Calculated properties

At the r2SCAN level, Ti5Ge in C2/m (remark: the magnetic order is undecided) shows a largest atomic magnetic moment of 0.60 μ_B, a magnetization of 0.00 T, a Fermi-level spin polarization magnitude of 0.00 % and an energy by which FM order is favored over the best competing order of -2 meV per magnetic atom.
According to r2SCAN+rVV10, GdBrCl in R3m, rhombohedral (remark: the magnetic order is undecided) has a largest atomic magnetic moment of 7.30 μ_B, a magnetization of 1.12 T and an energy by which FM order is favored over the best competing order of 0.0 meV per magnetic atom.
At the r2SCAN level, Y6Fe2Ga in Immm, orthorhombic shows a largest atomic magnetic moment of 2.38 μ_B, a magnetization of 0.00 T, a Fermi-level spin polarization magnitude of 0.00 % and an energy by which FM order is favored over the best competing order of -7 meV per magnetic atom.
According to r2SCAN+U+rVV10, Cu2CoSbO5 in C2, monoclinic (remark: the magnetic order is undecided) has a largest atomic magnetic moment of 2.62 μ_B, a magnetization of 0.05 T, a Fermi-level spin polarization magnitude of 36 % and an energy by which FM order is favored over the best competing order of -13 meV per magnetic atom.
At the r2SCAN level, CrMoN2 in P-1, triclinic shows a largest atomic magnetic moment of 2.16 μ_B, a magnetization of 0.00 T and an energy by which FM order is favored over the best competing order of -290 meV per magnetic atom.
According to r2SCAN, Y2VMnC3 in C2/m, monoclinic has a largest atomic magnetic moment of 2.32 μ_B, a magnetization of 0.00 T, a Fermi-level spin polarization magnitude of 0.00 % and an energy by which FM order is favored over the best competing order of -112.4 meV per magnetic atom.
According to r2SCAN, CaMn2GeN4 in P3121, trigonal has a largest atomic magnetic moment of 3.06 μ_B, a magnetization of 0.00 T, a Fermi-level spin polarization magnitude of 0.00 % and an energy by which FM order is favored over the best competing order of -37 meV per magnetic atom.
At the r2SCAN+U level, Ba2Mn2Fe7GaO16 in Pc, monoclinic shows a largest atomic magnetic moment of 4.10 μ_B, a magnetization of 0.00 T and an energy by which FM order is favored over the best competing order of -308 meV per magnetic atom.
At the PBEsol level, Ta12CrGa5C6 in P-62m, hexagonal (remark: the magnetic order is undecided) shows a largest atomic magnetic moment of 1.01 μ_B, a magnetization of 0.03 T, a Fermi-level spin polarization magnitude of 10 % and an energy by which FM order is favored over the best competing order of 0.0 meV per magnetic atom.
At the r2SCAN level, ordered Zr0.5Ti1.5C in P-3m1, trigonal (remark: the magnetic order is undecided) shows a largest atomic magnetic moment of 0.05 μ_B, a magnetization of 0.06 T and a Fermi-level spin polarization magnitude of 8 %.
At the r2SCAN level, TiTa3C in P21/m, monoclinic (remark: the magnetic order is undecided) shows a largest atomic magnetic moment of 0.61 μ_B, a magnetization of 0.00 T, a Fermi-level spin polarization magnitude of 0.00 % and an energy by which FM order is favored over the best competing order of -3 meV per magnetic atom.
At the r2SCAN level, MgMnNi2 in Fm-3m shows a largest atomic magnetic moment of 3.70 μ_B, a magnetization of 1.13 T, a Fermi-level spin polarization magnitude of 67 % and an energy by which FM order is favored over the best competing order of 94 meV per magnetic atom.
At the r2SCAN+rVV10 level, FeSc2RuTe6 in R-3, rhombohedral shows a largest atomic magnetic moment of 3.49 μ_B, a magnetization of 0.00 T, a Fermi-level spin polarization magnitude of 0.00 % and an energy by which FM order is favored over the best competing order of -6 meV per magnetic atom.
At the r2SCAN level, Ni7B in Cmcm, orthorhombic (remark: the magnetic order is undecided) shows a largest atomic magnetic moment of 0.80 μ_B, a magnetization of 0.00 T, a Fermi-level spin polarization magnitude of 0.00 % and an energy by which FM order is favored over the best competing order of -2 meV per magnetic atom.
At the r2SCAN level, HfMn3Co8Si4 in Pm-3m, cubic shows a largest atomic magnetic moment of 3.19 μ_B, a magnetization of 1.08 T, a Fermi-level spin polarization magnitude of 100 % and an energy by which FM order is favored over the best competing order of 108 meV per magnetic atom.
At the r2SCAN level, In4WO5 in P2/c, monoclinic (remark: the magnetic order is undecided) shows a largest atomic magnetic moment of 0.17 μ_B, a magnetization of 0.02 T, a Fermi-level spin polarization magnitude of 31 % and an energy by which FM order is favored over the best competing order of 0.0 meV per magnetic atom.
According to r2SCAN, Mo2Mn2Fe2Si5 in Ibam, orthorhombic has a largest atomic magnetic moment of 2.19 μ_B, a magnetization of 0.00 T, a Fermi-level spin polarization magnitude of 0.00 % and an energy by which FM order is favored over the best competing order of -62.5 meV per magnetic atom.
At the r2SCAN level, Y2Co5Cu2 in R-3m, rhombohedral shows a largest atomic magnetic moment of 1.67 μ_B, a magnetization of 0.57 T, a Fermi-level spin polarization magnitude of 38 % and an energy by which FM order is favored over the best competing order of 10.6 meV per magnetic atom.
According to r2SCAN+U, CaNiIn2O5 in Pnma, orthorhombic has a largest atomic magnetic moment of 1.70 μ_B, a magnetization of 0.00 T and an energy by which FM order is favored over the best competing order of -1 meV per magnetic atom.
At the r2SCAN+U+rVV10 level, CoCrF7 in P1 shows a largest atomic magnetic moment of 3.12 μ_B, a magnetization of 0.00 T and an energy by which FM order is favored over the best competing order of -65 meV per magnetic atom.
According to r2SCAN+U, NiO in P63/mmc, hexagonal has a largest atomic magnetic moment of 1.65 μ_B, a magnetization of 0.00 T and an energy by which FM order is favored over the best competing order of -86.5 meV per magnetic atom. In experiments on NiO (rock salt, Fm-3m), the ordered moment is 2 μB (for Ni).
According to r2SCAN+U, SrMnO2(SO4) in P-1, triclinic (remark: the magnetic order is undecided) has a largest atomic magnetic moment of 2.51 μ_B, a magnetization of 0.00 T and an energy by which FM order is favored over the best competing order of -11 meV per magnetic atom.
At the r2SCAN level, SrCaCoN2 in C2/m, monoclinic shows a largest atomic magnetic moment of 1.63 μ_B, a magnetization of 0.00 T and an energy by which FM order is favored over the best competing order of -177 meV per magnetic atom.
At the LDA level, VPdAs in P-62m, hexagonal shows a largest atomic magnetic moment of 1.21 μ_B, a magnetization of 0.00 T, a Fermi-level spin polarization magnitude of 0.00 % and an energy by which FM order is favored over the best competing order of -15 meV per magnetic atom.